According to r2SCAN+U, tetragonal CrZrTaO6 (P42nm, no. 102) (calculated at 600 K) has an ω at 50% κ_ph accumulation (100 nm grains) of 86 1/cm and an ω at 90% κ_ph accumulation (100 nm grains) of 277 1/cm. At the r²SCAN level, trigonal Y6Al2SiS14 (P3, no. 143) (calculated at 600 K) shows an ω at 50% κ_ph accumulation (100 nm grains) of 45 1/cm and an ω at 90% κ_ph accumulation (100 nm grains) of 106 1/cm.